Calculated properties

formula; theory; remark; differential formation energy per atom of monolayer 3 (reference: unstrained bulk metal) [eV]
pseudomorphic Pt overlayer on clean cubic TaN(100); rev-vdW-DF2; "the same calculation in r2SCAN+rVV10 missed its lab check on wetting; a layer relaxed to another structure in this method; includes a change of the substrate itself; a soft, vacancy-free slab, unlike the real crystal"; 0.21